First-principles data

At the PBE level, K2 Sn1 Te3 [Cmce] (-0.75% biaxial strain in the (010) plane) shows an energy relative to the unstrained cell of 0.552 meV/atom and a mean in-plane stress, positive in tension of -0.247 GPa.
According to Stillinger-Weber (force field), S2 Se1 Zn3 [C222] (+2.4% uniaxial strain along [010]) (remark: doubtful: it relaxed to a cell whose proportions differ from the given one's by over 8%) has an energy relative to the unstrained cell of 0.985 meV/atom and a uniaxial stress, positive in tension of 0.644 GPa.
At the BLYP level, SnSi6Ge7 [C2] (+1% biaxial strain in the (100) plane) (remark: doubtful: it includes the strain energy of another functional's geometry) shows an energy relative to the unstrained cell of -8.830 meV/atom.
At the optB88-vdW level, Cl1 I1 Tl2 [Amm2] (-2.4% biaxial strain in the (001) plane, other dimensions held) shows an energy relative to the unstrained cell of 7.601 meV/atom and a mean in-plane stress, positive in tension of -1.446 GPa.
At the PET-OMAD-S (machine-learned potential) level, Ga6 La1 Pd1 [P4/mmm] (-2.4% biaxial strain in the (110) plane) shows an energy relative to the unstrained cell of 5.931 meV/atom and a mean in-plane stress, positive in tension of -2.058 GPa.
According to PBEsol, an isolated sheet of Te2 W1 (+3% biaxial strain in its plane) has an energy relative to the unstrained cell of 20.62 meV/atom and a mean in-plane stress, positive in tension of 2.994 N/m.
At the PBEsol level, Hf1 O4 Zr1 [P-4m2] (+1.6% uniaxial strain along [001]) shows an energy relative to the unstrained cell of 2.337 meV/atom and a uniaxial stress, positive in tension of 4.572 GPa.
According to rev-vdW-DF2, B1 N1 [P-6m2] (-3% uniaxial strain along [11-20]) has an energy relative to the unstrained cell of 22.22 meV/atom and a uniaxial stress, positive in tension of -27.14 GPa.
At the AM05 level, TiSnS4 [Imma] (+1.8% shear strain between [010] and [001]) shows an energy relative to the unstrained cell of 0.683 meV/atom and a shear stress of 0.562 GPa.
At the MACE-MPA-0+D3(BJ) (machine-learned potential) level, Ca2 O6 Pt1 Ti1 [C2/m] (+1% biaxial strain in the (010) plane) shows an energy relative to the unstrained cell of 2.617 meV/atom and a mean in-plane stress, positive in tension of 3.654 GPa.
At the PBE level, tetragonal ZrO2 (+0.75% biaxial strain in the (110) plane) shows an energy relative to the unstrained cell of 1.175 meV/atom and a mean in-plane stress, positive in tension of 2.542 GPa.
At the rigid-ion Morse (force field) level, α-quartz SiO2 (+1% uniaxial strain along [0001]) shows an energy relative to the unstrained cell of 0.402 meV/atom and a uniaxial stress, positive in tension of 0.987 GPa.
According to PBE, an isolated sheet of Hf1 Pt3 Se8 (+0.8% biaxial strain in its plane) has an energy relative to the unstrained cell of 1.241 meV/atom and a mean in-plane stress, positive in tension of 0.620 N/m.
At the PET-OMat-S (machine-learned potential) level, Al1 C2 Ta3 [P6_3/mmc] (+2.4% biaxial strain in the (10-10) plane, other dimensions held) shows an energy relative to the unstrained cell of 23.44 meV/atom and a mean in-plane stress, positive in tension of 10.87 GPa.
At the CHGNet 0.3.0+D3(BJ) (machine-learned potential) level, ScAl3O6 [Cm] (+1% biaxial strain in the (100) plane) shows an energy relative to the unstrained cell of 1.738 meV/atom and a mean in-plane stress, positive in tension of 2.820 GPa.
According to LDA, Br3 I3 Rb2 S1 [R3m] (+4.5% shear strain between [0001] and [1-100]) has an energy relative to the unstrained cell of 1.208 meV/atom and a shear stress of 0.410 GPa.